Simulation summary

* Ta(CH3) on N-terminated ε-TaN(10-11): rev-vdW-DF2 shortest bond from adsorbate Ta to surface N 1.98 Å, shortest bond from adsorbate Ta to surface Ta 2.81 Å, Ta-C bond length within the adsorbate 2.16 Å, longest C-H bond length within the adsorbate 1.11 Å